DFT results

With vdW-DF2, we obtain for trifluoroacetylacetone (enol) adsorbed on bare cubic TaN(100), distorted (coverage 0.65 per nm², intact) (remark: the thin slab distorts; the surface is metastable, as it has a lower form) a shortest O-Ta bond length between adsorbate and surface of 2.07 angstrom.